Computed values

Calculations on the rocksalt yttrium monoantimonide (001) surface (d_slab = 15.3 Å) with PBEsol yield a density of states N(E) averaged over approximately EF ± 0.2 eV of 0.145 states/eV per atom.
Calculations on the δ′-dititanium nitride (110) surface (d_slab = 4.4 Å) with vdW-DF-cx yield a density of states N(E) averaged over approximately EF ± 0.2 eV of 1.318 states/eV per atom.
With PBE, we obtain for the (111) surface of L12 PdAu3 [Pm-3m] (4.7 Å film) (remark: doubtful) a density of states N(E) averaged over approximately EF ± 0.2 eV of 0.578 states/eV per atom.
Calculations on the orthorhombic TaMo2 (001) surface [Cmcm] (d_slab = 9.0 Å) with WC (remark: doubtful) yield a density of states N(E) averaged over approximately EF ± 0.2 eV of 0.753 states/eV per atom.
With PBE, we obtain for the orthorhombic RuNiSnSi (100) surface [Pmn21] (d_slab = 5.5 Å) a density of states N(E) averaged over approximately EF ± 0.2 eV of 0.598 states/eV per atom.
With PBEsol, we obtain for the tetragonal lanthanum carbide (001) surface (d_slab = 9.8 Å) a density of states N(E) averaged over approximately EF ± 0.2 eV of 0.385 states/eV per atom.
Calculations on the trigonal Co2AlSi2 (11-20) surface [P-3m1] (d_slab = 7.8 Å) with revPBE yield a density of states N(E) averaged over approximately EF ± 0.2 eV of 0.550 states/eV per atom.
With revPBE, we obtain for the tetragonal ZrTiCoSi2 (100) surface [I-4m2] (d_slab = 3.8 Å) a density of states N(E) averaged over approximately EF ± 0.2 eV of 0.939 states/eV per atom.